compound; theory; remark; result
F-43m AlP(110) on I-42d CuInS2(110); r2SCAN+rVV10 with dielectric-dependent hybrid r2SCAN band edges; -; VBM of AlP relative to CuInS2 -0.63 eV
tetragonal CuGaS2(101)/monoclinic In2Ge2O7(010); r2SCAN+rVV10 with HSE06 band edges; -; "VBM of CuGaS2 relative to In2Ge2O7 2.38 eV; CBM of CuGaS2 relative to In2Ge2O7 0.69 eV"
cubic AlAs(110)/half-Heusler HoNiSb(110); r2SCAN+rVV10 with HSE06 band edges; 4f levels left out; "VBM of AlAs relative to HoNiSb -0.77 eV; CBM of AlAs relative to HoNiSb 0.79 eV"
cubic IrP3(100)/tetragonal BaSrTi2O6(110) [perovskite (100)]; r2SCAN+rVV10 with HSE06 band edges; -; "VBM of IrP3 relative to BaSrTi2O6 3.32 eV; CBM of IrP3 relative to BaSrTi2O6 0.71 eV"